First-principles data

r2SCAN meta-GGA run on InGaZnO₄ in the amorphous phase, O atom (bonded to 1 In, 1 Ga and 1 Zn; 2.74 Å from the defect) at an O vacancy holding one H (charge -1; as H on metal; the missing O was bonded to 1 In, 1 Ga and 1 Zn; nearest metals In at 1.9 Å, Ga at 2.1 Å, Zn at 2.1 Å, Ga at 2.8 Å and Ga at 3.2 Å) (remark: not checked against measurements; a learned potential made the glass; it may ionize in a larger cell; metals trap two of the electrons, and in HSE06 such forms are almost never as stable as charge +1; without the cell's charged background, about 0.2 eV higher per unit of positive charge; with the core hole its sign may differ) finished: initial-state O 1s binding-energy shift (relative to its element's mean in the defect-free film) = -0.41 eV, initial-state O 1s binding-energy shift (relative to the same atom without the defect) = -0.05 eV